Task: estimate the ωB97M-V//PBE0-D3(BJ) result for gaseous AuMe3(CO).
Answer: ground-spin-state multiplicity 1

Task: estimate the rev-vdW-DF2//r2SCAN+rVV10 result for the etch step CHF3(g) → CF2 (near the surface, with no covalent bond to it) + F (on 1 Ga) + H (on 1 N) (CHF3 breaking its C-F bond) on (10-10) face of GaN with no preadsorbed species (supercell cross-section 0.99 nm²) (remark: not checked against measurements).
Answer: reaction barrier measured from the adsorbed initial state 0.62 eV, E<sub>TS</sub> (relative to separated reactants) 0.19 eV, back-reaction barrier 0.24 eV and overall energy barrier (largest rise from any state to a later one) 0.62 eV

Q: What does a collision-limit estimate on PBE0-D3(BJ) give for the gas-phase reaction [Sr(OEt)2]2 → 2 Sr(OEt)2 (remark: not checked against measurements)?
A: The log10 of an upper bound on the high-pressure rate constant in s⁻¹ at 200 °C is -5.4, the log10 of an upper bound on the high-pressure rate constant in s⁻¹ at 300 °C is -0.9 and the log10 of an upper bound on the high-pressure rate constant in s⁻¹ at 400 °C is 2.3.

Task: estimate the RPA@PBEsol//r2SCAN+rVV10 result for SiMe3(NMe2) adsorbed on TiN(111), with a full layer of O in the places of the next N (coverage 1.08 per nm², intact) (remark: not checked against measurements; an idealized termination; a bond of the surface opens).
Answer: E<sub>slab</sub>+ads − E<sub>slab</sub> − E<sub>ads</sub>,free -1.13 eV